- hexagonal 2H-MoSe2 (P63/mmc) with Se sites 2.08% occupied by P (6.7×10²⁰ dopants/cm³), bulk layered material, neutral dopants in a periodic supercell, r2SCAN+rVV10 lattice constants of the pristine host: r2SCAN on r2SCAN+rVV10 geometries (remark: not checked against measurements) SOC correction to EV − EF in a rigid-band model of the pristine host at equal hole density 0.000 eV
- amorphous InGaZnO4 cooled from the melt at 270 K/ps, O atom (of a hydroxyl; neighbours In at 2.12 Å (which has 6 O), In at 2.30 Å (6 O), In at 2.41 Å (4 O); H at 1.022 Å; 1.02 Å from the defect) at interstitial H (charge -1; as a hydroxyl; nearest metals Zn at 2.6 Å, In at 2.7 Å, In at 2.7 Å, In at 2.7 Å and In at 2.9 Å): LAK on r2SCAN geometries (remark: such values missed their lab check; a learned potential made the glass; it may ionize in a larger cell; metals trap two of the electrons, and in HSE06 such forms are almost never as stable as charge +1) ¹⁷O C_Q -3.75 MHz, asymmetry ηQ of the quadrupole coupling tensor 0.41